Crystal; Symmetry; Theory; Result
FePd3Sb8; R-3; r2SCAN; energy of formation -0.21 eV/atom
Mn₃Ta; P3m1; r2SCAN; "shear modulus 103 GPa; Young's modulus 234 GPa; Poisson ratio 0.14; density 10.2 g/cm³; hydrostatic bulk modulus 106 GPa; universal anisotropy index 0.05"
half-Heusler BiRhHf; -; r2SCAN shifted to the HSE06 gap; "direct absorption at 589 nm 14 per μm; efficiency of an ideal solar cell 0.5 μm thick by direct absorption 23.6 %"
TcNaRb₂F₆; I4/mmm; r2SCAN; net moment 0.00 μB/atom
PbSr₄O₅; I4; HSE06; "calculated least direct gap 4.04 eV; calculated band gap with spin-orbit coupling 3.50 eV; calculated least direct gap with spin-orbit coupling 3.50 eV"
Mo₂P₃; P6̄m2; r2SCAN; "elastic constant (C11) 266 GPa; elastic constant (C12) 88.8 GPa; elastic constant (C13) 130 GPa; elastic constant (C33) 471 GPa; elastic constant (C44) 112 GPa"
Ga₃RhZr₃; Cmcm; r2SCAN; "interband ε2 (3 eV) 12; interband ε2 (5 eV) 8.3"
Bi₅Pt₂; C2/c; r2SCAN+rVV10; energy of formation -0.18 eV/atom